* Al8P5BiAs2 in Pm: MACE-MPA-0 (machine-learned potential) polycrystalline shear modulus in the Voigt-Reuss-Hill approximation 36.12 GPa, Hill Young's modulus E_H 94.84 GPa, max. Γ phonon freq. (computed cell) 433.6 cm-1, energy of mixing ΔE_mix (reference states: Al8P5As3 and Al8P5Bi3, both in space group Pm) 11.68 meV per atom, Hill-averaged Poisson ratio 0.313, polycrystalline longitudinal sound velocity 6.271 km/s
* Pt2Co4NiIr3Al10 in Cm: MACE-MPA-0 (machine-learned potential) polycrystalline shear modulus in the Voigt-Reuss-Hill approximation 69.49 GPa, Hill Young's modulus E_H 186.8 GPa, max. Γ phonon freq. (computed cell) 372.8 cm-1, Hill-averaged Poisson ratio 0.344, polycrystalline longitudinal sound velocity 5.468 km/s, transverse sound velocity v_t of the polycrystalline aggregate 2.663 km/s
* Co5Al3 in Cmmm: EAM (force field) polycrystalline shear modulus in the Voigt-Reuss-Hill approximation 88.07 GPa, Hill Young's modulus E_H 216.5 GPa, Hill-averaged Poisson ratio 0.229, polycrystalline longitudinal sound velocity 5.854 km/s, transverse sound velocity v_t of the polycrystalline aggregate 3.469 km/s, θ_D^el 519.9 K
* CoNi2Sn4 in R-3m: PET-OMat-S (machine-learned potential) polycrystalline shear modulus in the Voigt-Reuss-Hill approximation 40.86 GPa, Hill Young's modulus E_H 107.5 GPa, C11 138.6 GPa, C12 81.70 GPa, C13 71.28 GPa, C33 146.6 GPa
* TiRuRhZn in P4mm: PET-MAD-S 1.6 (machine-learned potential) polycrystalline shear modulus in the Voigt-Reuss-Hill approximation 83.11 GPa, Hill Young's modulus E_H 217.3 GPa, C11 305.9 GPa, C12 148.7 GPa, C13 120.2 GPa, C33 303.1 GPa
* Mg3ZnO4 in Cmmm: DFT (PBEsol) polycrystalline shear modulus in the Voigt-Reuss-Hill approximation 107.0 GPa, Hill Young's modulus E_H 264.5 GPa, Hill-averaged Poisson ratio 0.236, polycrystalline longitudinal sound velocity 8.343 km/s, transverse sound velocity v_t of the polycrystalline aggregate 4.903 km/s, θ_D^el 765.6 K
* Ca3AlO in Pm-3m: PET-OMat-S (machine-learned potential) polycrystalline shear modulus in the Voigt-Reuss-Hill approximation 33.57 GPa, Hill Young's modulus E_H 82.38 GPa, C11 77.54 GPa, C12 36.69 GPa, C44 46.83 GPa, Hill-averaged Poisson ratio 0.227
* Sr2Ca2SiGe in Imma: SevenNet-l3i5 (machine-learned potential) polycrystalline shear modulus in the Voigt-Reuss-Hill approximation 14.40 GPa, Hill Young's modulus E_H 37.57 GPa, max. Γ phonon freq. (computed cell) 228.7 cm-1, energy of mixing ΔE_mix (reference states: SrCaGe and SrCaSi, both in space group P4/nmm) 0.854 meV per atom, Hill-averaged Poisson ratio 0.304, polycrystalline longitudinal sound velocity 4.069 km/s